Calculated properties

Formula  Symmetry  Functional  Result
KHgPS4  P21/m, monoclinic  r2SCAN+rVV10  effective mass of holes in the b direction 0.58 m_0; hole effective mass at 5 degrees from the crystallographic a direction 5.3 m_0; m_h at 5° to the (001) plane normal 11 m_0
TiPt8Zn2  C2/m, monoclinic  r2SCAN  absolute value of eQV_zz/h at the zinc nucleus 6.67 MHz; maximum zinc nuclear quadrupole resonance (NQR) frequency 1.92 MHz
Ba8NiAu2  C2/m, monoclinic  r2SCAN+rVV10  volume 49.3 A^3/atom
Ba2AgAl7  P-4m2, tetragonal  r2SCAN  ⟨V_Bader⟩(Ba) 26.7 Å^3; ⟨V_Bader⟩(Ag) 27.4 Å^3; ⟨V_Bader⟩(Al) 22.2 Å^3